DFT results

Within SevenNet-l3i5 (machine-learned potential), Ir2Pd2CoNi3Si4 (Fmm2) is found to have an E$_f$ of -0.60 eV atom⁻¹. Zr substituting for Nb (7-fold site) in Nb2B3 (Cmcm) (12.5% Zr) was studied in r²SCAN+SOC, where its density of electronic states g(E) within roughly 0.4 eV on either side of the Fermi level equals 0.271 states/eV per atom. Within r²SCAN, YMoN$_3$ (Ama2, No. 40) is found to have a mean atomic volume of 14.6 Å^3/atom. Mg substituting for Sn in chalcopyrite CdSnAs2 (I-42d) (1 in 8) was studied in r²SCAN, where its cell parameter a equals 6.097 Å, its c equals 12.14 Å, its average bond length at the dopant site (4 nearest neighbors) equals 2.604 Å and its relative variation of the volume per atom equals -0.638 %. The (110) surface of IrNi3CuAl5 (P4mm) (4.1 Å film) was studied in LDA (remark: doubtful: it includes the strain energy of another functional's geometry), where its γ$_{surf}$ equals 2.12 J/m². Within HSE06+D3(BJ), a lead substitutional on antimony (site 2 of 4) in Bi$_2$Sb$_4$Te$_9$ (P3m1, No. 156) (1 in 12) is found to have an energy of substitution of -0.30 eV. Within r²SCAN, Cs$_3$RbCd$_2$Pb$_2$ (Pm, No. 6) is found to have a theoretical E$_g$ of 0.46 eV. La$_5$CoAu$_2$ (010) (Pbam, No. 55) (12.4 Å film) was studied in HSE, where its theoretical E$_g$ equals 0.00 eV.